DFT results

the Mo(321) surface reaction step N(CH3)2(s) + H2O(s) → HN(CH3)2(s) + OH(s), with (s) denoting an adsorbed surface species was studied in optB88-vdW//rev-vdW-DF2 (remark: not checked against measurements), where its energy of reaction with all species adsorbed separately equals -0.55 eV. the reaction AlCpCl2* → AlCpCl* + Cl* on Al/Ni-terminated NiAl(110) was studied in rev-vdW-DF2 (remark: this method puts whole depositions too far uphill), where its energy of reaction with all species adsorbed separately equals 0.25 eV. the reaction CHNH* → CH* + NH* on Ni(111) was studied in r2SCAN+rVV10//rev-vdW-DF2 (remark: not checked against measurements), where its energy of reaction with all species adsorbed separately equals -0.35 eV. Within r2SCAN+rVV10//rev-vdW-DF2, the reaction H2* → 2 H* on Ir(111) precovered with 2.5 (MeCp) per nm² (A = 1.61 nm²) (remark: not checked against measurements) is found to have an energy of reaction with all species adsorbed separately of -1.08 eV. Within rev-vdW-DF2//r2SCAN+rVV10, the reaction C5H7O2* + H* → Hacac at a full inhibitor layer of acetylacetone (enol) (bound by Hacac + OH* → C5H7O2* + H2O; 3.1 per nm²) on amorphous Ta2O5 with 4.7×10¹⁴ OH/cm² (supercell area of 1.27 nm²) (remark: r2SCAN+rVV10 missed its lab check on layers' densities and losses; one patch of a glass that a learned potential made; other bonds change too; the slab has a lower form) is found to have an overall reaction energy to the desorbed, non-interacting products of 0.93 eV. The etch step HCl(g) → Cl (on 1 Ta) + H (on 1 N) (HCl splitting its H-Cl bond, starting over Ta and N) on bare cubic TaN(100), distorted (cell area 1.54 nm²) was studied in RPBE//r2SCAN+rVV10 (remark: not checked against measurements; its electronic state is in doubt; the ideal slab's distortion is peculiar to this cell), where its energy of reaction, separated reactants to product equals -1.61 eV. The etch step (*Ge)3GeCl + Cl(g) → (*Ge)2GeCl2 + *Ge• (Cl• breaking the Ge-Ge back bond) on Ge(111) terminated with one Cl per outermost Ge atom (cell area 1.25 nm²) was studied in HSE06-D3(BJ)//r2SCAN+rVV10 (remark: not checked against measurements; its electronic state is in doubt; other bonds change too; without the halogen atom's spin-orbit coupling), where its energy of reaction, separated reactants to product equals 0.12 eV. Within rev-vdW-DF2, CH3CH* + O* -> CH2CH* + OH* on Ru (10-11) (remark: not checked against measurements) is found to have an energy of reaction with all species adsorbed separately of 0.33 eV. Within HSE06-D3(BJ)//r2SCAN+rVV10 with a ωB97M-V cluster correction, the etch step (*Si)SiBr3 + *Si-Br → *Si-*Si + SiBr4(g), where the two that stay were already bonded before the step (SiBr4 leaving, with a neighbour's Br; once the site has reacted with 2 HBr) on Si(100)-(2×1) slab fully Br-capped at the dimers, one Br per dimer atom (cell area 1.18 nm²) (remark: not checked against measurements; includes the strain of a crowded layer) is found to have a ΔE_rxn before desorption of the products of 0.21 eV. the reaction CH2CHCH2* → CH2CHCH* + H* on Co(0001) was studied in rev-vdW-DF2 (remark: not checked against measurements), where its energy of reaction with all species adsorbed separately equals 0.00 eV. The reaction Hf-O + HBr → Hf-Br + H-O of one molecule with one Hf-O bond in HfO2 (amorphous) (reaction at one typical 2.12 Å bond, where the attacked Hf has 6 O ligands and the departing O binds 4 Hf at 89°, 102° and 137° to that bond) was studied in PBE0-D3(BJ) on r2SCAN+rVV10 geometries (remark: the same calculation in r2SCAN+rVV10 missed its lab check on reaction energies; a learned potential made the glass; other bonds change too; the search is unsure in glasses with a metal; the molecule falls apart with no barrier), where its reaction energy relative to the gas-phase molecule and the pristine glass (negative = exothermic) equals 2.27 eV. The reaction O-[C3H9Si]* + MoOF4 → O-MoOF3* + [C3H9Si]F at a full inhibitor layer of (dimethylamino)trimethylsilane (bound by SiMe3(NMe2) + H* → SiC3H9* + C2H7N; 2.7 per nm²), less one molecule per cell, on amorphous Al2O3 with 7.2×10¹⁴ OH/cm² (supercell area of 1.11 nm²) was studied in rev-vdW-DF2//r2SCAN+rVV10 (remark: not checked against measurements; one patch of a glass that a learned potential made; the slab has a lower form), where its final-state energy with products adsorbed, relative to reactants at infinite separation equals -1.48 eV and its reaction energy between isolated reactants and isolated products equals -0.84 eV. Within rev-vdW-DF2, the elementary step SiF2* → SiF* + F* on the Si-terminated (011) surface of PtSi (axes b < a < c) (remark: not checked against measurements) is found to have an energy of reaction with all species adsorbed separately of -0.28 eV. the reaction CH2C(CH)OH* → CH2C(CH)O* + H* on Pt(111) was studied in r2SCAN+rVV10//rev-vdW-DF2 (remark: not checked against measurements), where its energy of reaction with all species adsorbed separately equals 0.23 eV. the reaction CH3C(CH)OH* → CH2C(CH)OH* + H* on Cu(111) was studied in RPBE//rev-vdW-DF2 (remark: not checked against measurements), where its energy of reaction with all species adsorbed separately equals 1.00 eV. Within r2SCAN+rVV10//rev-vdW-DF2, the fragmentation of a C6 chain adsorbed on Si-terminated CoSi2(111) into surface-bound CCCC and C2 (chain-C6: a chain of bare carbon atoms) (remark: not checked against measurements; the surface itself rearranges) is found to have an energy of reaction with all species adsorbed separately of 0.24 eV. the conversion of Al(N(CH3)2)2 and RuCl2(CO)3 into Al(N(CH3)2)2Cl and RuCl(CO)3 (all adsorbed) on the aluminum-terminated (100) face of RuAl was studied in rev-vdW-DF2 (remark: this method puts whole depositions too far uphill), where its energy of reaction with all species adsorbed separately equals -1.32 eV. the reaction Al(acac)Cl2* → Al(acac)Cl* + Cl* on Al-terminated θ-CuAl2(001) (acac: acetylacetonate) was studied in rev-vdW-DF2 (remark: this method puts whole depositions too far uphill; an adsorbate has partly split; the surface itself rearranges), where its energy of reaction with all species adsorbed separately equals -0.05 eV. The reaction [C4H10O3P]* + Ru(tmm)(CO)3 → [C4H10O3P]Ru(tmm)(CO)2* + CO (Ru(tmm)(CO)3 = tricarbonyl(trimethylenemethane)ruthenium) at a full inhibitor layer of butylphosphonic acid (bound by BuPO3H2 + OH* → PC4H10O3* + H2O; 3.4 per nm²), less one molecule per cell, on amorphous TiO2 with 4.1×10¹⁴ OH/cm² (supercell area of 1.46 nm²) was studied in HSE06-D3(BJ)//r2SCAN+rVV10 (remark: not checked against measurements; one patch of a glass that a learned potential made; the reference layer relaxed to a lower form), where its reaction energy between isolated reactants and isolated products equals 0.91 eV. Within rev-vdW-DF2//r2SCAN+rVV10, the reaction Si2Cl6 → Si(SiCl3)Cl2* + Cl* at a full inhibitor layer of butanethiol (bound by BuSH → C4H9* + S* + ½ H2; 2.7 per nm²) on bare W(110) (1.48 nm² cell) (remark: not checked against measurements) is found to have a final-state energy with products adsorbed, relative to reactants at infinite separation of -0.24 eV. the reaction Si2* → 2 Si* on Si-terminated NiSi2(111) was studied in RPBE//rev-vdW-DF2 (remark: not checked against measurements; an adsorbate's atoms are at most weakly bonded to each other), where its energy of reaction with all species adsorbed separately equals -0.86 eV. the reaction RhCl(CO)2* → RhCl(CO)* + CO* on Rh(211) was studied in optB88-vdW//rev-vdW-DF2 (remark: this method puts whole depositions too far uphill), where its energy of reaction with all species adsorbed separately equals -0.50 eV. The reaction Si-C + NH3 → Si-NH2 + H-C of one molecule with one Si-C bond in SiOCN glass (H atomic fraction 11%, model stoichiometry Si40O40N18C10H14) (local environment of one typical 1.86 Å bond: 2 O, 1 N and 1 C around the attacked Si, 2 H and 2 Si around the departing C, with angles of 109°, 110° and 112° to the bond at the latter) was studied in r2SCAN on r2SCAN+rVV10 geometries (remark: the same calculation in r2SCAN+rVV10 missed its lab check on reaction energies; the glass is a bond-switching model), where its reaction energy relative to the gas-phase molecule and the pristine glass (negative = exothermic) equals 0.71 eV. the dissociation of (CH3)3CN* into CH3C(CH2)(CH3)N* and H* on the Si-terminated (112) surface of tetragonal MoSi2 precovered with 16.9 Si/nm² (A = 1.24 nm²) was studied in optB88-vdW//rev-vdW-DF2 (remark: not checked against measurements; the surface itself rearranges; the layer rearranges into a lower form than its reference; the layer has a lower arrangement that the search missed), where its energy of reaction with all species adsorbed separately equals -0.71 eV. Within rev-vdW-DF2, the reaction Ta((CH3)3CN)(N(CH3)2)3* → Ta(CH3C(CH2)(CH3)N)(N(CH3)2)3* + H* on Al-terminated Al3Ta(110) (remark: this method puts whole depositions too far uphill) is found to have an energy of reaction with all species adsorbed separately of 0.17 eV. the reaction CH2CHCHCH2* → CH2CHCHCH* + H* on Si-terminated C54-TiSi2(111) was studied in r2SCAN+rVV10//rev-vdW-DF2 (remark: not checked against measurements; the surface itself rearranges), where its energy of reaction with all species adsorbed separately equals 0.05 eV. the reaction Ir(CO)3* → Ir(CO)2* + CO* on Si-terminated IrSi(011) (axes b < a < c) was studied in optB88-vdW//rev-vdW-DF2 (remark: this method puts whole depositions too far uphill), where its energy of reaction with all species adsorbed separately equals -0.51 eV. The reaction [C4H7O]* + Mo(PhEt)2 → [C4H7O]Mo(PhEt)* + PhEt (Mo(PhEt)2 = bis(ethylbenzene)molybdenum) at a full inhibitor layer of butanal (bound by butanal → C4H7O* + ½ H2; 5.6 per nm²), less one molecule per cell, on pristine (100) surface of TiN (supercell area of 1.78 nm²) was studied in rev-vdW-DF2//r2SCAN+rVV10 (remark: not checked against measurements), where its reaction energy between isolated reactants and isolated products equals 1.41 eV. Within r2SCAN+rVV10, the reaction N-H* + Ru(EtCp)(dmpd) → N-Ru(EtCp)* + Hdmpd (Ru(EtCp)(dmpd) = (2,4-dimethylpentadienyl)(ethylcyclopentadienyl)ruthenium) at a full inhibitor layer of acetylacetone (enol) (bound by Hacac + NH2* → C5H7O2* + NH3; 3.4 per nm²), less one molecule per cell, on a-Si3N4 with 4.3 NH2/nm² and 4.3 NH/nm² (supercell area of 1.16 nm²) (remark: not checked against measurements; its edge-sharing tetrahedra may be unusually reactive; one patch of a glass that a learned potential made; the separated products may be too high; the slab has a lower form) is found to have a reaction energy between isolated reactants and isolated products of 1.80 eV. Within r2SCAN+rVV10//rev-vdW-DF2, the reaction MoO2I2* → MoOI2* + O* on Si-terminated Mo5Si3(110) (remark: this method puts whole depositions too far uphill) is found to have an energy of reaction with all species adsorbed separately of -1.23 eV. The reaction Si-O + HBr → Si-Br + H-O of one molecule with one Si-O bond in organosilicate glass (SiCOH) with 25% of the bridging O atoms replaced by CH2 (Si32C16O48H32 supercell) (scission of a representative 1.62 Å bond, with 4 O around the attacked silicon and 2 Si subtending 136° at the leaving oxygen) was studied in rev-vdW-DF2 on r2SCAN+rVV10 geometries (remark: the same calculation in r2SCAN+rVV10 missed its lab check on reaction energies; the glass is a bond-switching model; the attacked bond doesn't fully break), where its reaction energy relative to the gas-phase molecule and the pristine glass (negative = exothermic) equals 1.09 eV. Within r2SCAN+rVV10//rev-vdW-DF2, *CH3CH2CH2CH2 → *CH3CH2CH2CH + *H on the Ni/Si-terminated NiSi(111) facet (remark: not checked against measurements) is found to have an energy of reaction with all species adsorbed separately of 0.03 eV.